Computed values

## B2 AgY
WC results
density of states within about 0.2 eV of the Fermi energy: 0.649 states/eV per atom
mean Fermi velocity ⟨v_F⟩: 5.448 10⁵ m/s

## FeVS2Te2 (space group Cm)
vdW-DF-C09 results
density of states within about 0.2 eV of the Fermi energy: 0.519 states/eV per atom
spin polarisation in the vicinity of the Fermi level: -3.92 %
maximum atom-resolved spin moment: 1.089 Bohr magnetons

## Cu2Sb-type MnAlGe (space group P4/nmm, No. 129), (001) facet, 11.7 Å film
PW91 results
density of states within about 0.2 eV of the Fermi energy: 0.463 states/eV per atom
spin polarisation in the vicinity of the Fermi level: 0.55 %
maximum atom-resolved spin moment: 2.019 Bohr magnetons

## chromium tantalum nitride CrTaN2 (space group Cm, No. 8)
DFT-LDA results
remark: not the ground state
density of states within about 0.2 eV of the Fermi energy: 0.686 states/eV per atom
mean Fermi velocity ⟨v_F⟩: 3.105 10⁵ m/s
spin polarisation in the vicinity of the Fermi level: 34.79 %
maximum atom-resolved spin moment: 1.539 Bohr magnetons

## fcc In
PBE+rVV10L results
density of states within about 0.2 eV of the Fermi energy: 0.473 states/eV per atom
mean Fermi velocity ⟨v_F⟩: 13.99 10⁵ m/s

## NiPt, (110) film, about 8 Å thick ({100} on the underlying cubic axes), with Au for the outermost Pt
DFT (PBE) results
density of states within about 0.2 eV of the Fermi energy: 1.439 states/eV per atom
spin polarisation in the vicinity of the Fermi level: -67.82 %
maximum atom-resolved spin moment: 0.688 Bohr magnetons

## intermetallic Mn3Fe4 (space group R-3m, No. 166), (0001) facet, 11.2 Å film
optB86b-vdW results
remark: doubtful
density of states within about 0.2 eV of the Fermi energy: 1.185 states/eV per atom
spin polarisation in the vicinity of the Fermi level: 23.54 %
maximum atom-resolved spin moment: 2.602 Bohr magnetons

## intermetallic TiW2 (space group P-3m1, No. 164), (11-20) facet, 4.4 Å film
DFT (PBE) results
density of states within about 0.2 eV of the Fermi energy: 1.395 states/eV per atom